According to hybrid DFT (HSE06), an Au$_{\mathrm{i}}$ center in AlN (aluminum nitride) (remark: a lower state may be missing; a charge may not be stable; a further charge may be stable; this method missed its lab check) has a highest stable charge of 2 e.